| Formula | Space group | Functional | min. optical phonon freq. at Γ (imag. as negative) [cm-1] | Relative permittivity ε_r (electronic contribution, averaged over directions) | Zero-frequency electronic refractive index (directional average) | Birefringence (n_e − n_o) |
|---|---|---|---|---|---|---|
| LaCsSeTe | R3m, No. 160 | r²SCAN | 50.97 | 5.168 | 2.273 | -0.253 |